{"compound": "uncharged aqueous species [V(C6H5O7)(H2O)3]", "system": "octahedral, triplet, ligand bound by 1 alcohol O and 2 carboxyl O, protonated at carboxyl O; ligand, in any protonation state: citrate", "method": "B3LYP-D4/C-PCM with no outer waters", "V–ligand alcohol O bond length [Å]": 1.865, "min. V–O bond length (ligand carboxyl O) [Å]": 1.973, "longest V–O coordination bond length to a carboxyl donor atom [Å]": 2.017, "minimum V–O(H2O) bond distance [Å]": 2.077, "length of the longest vanadium–water bond [Å]": 2.131}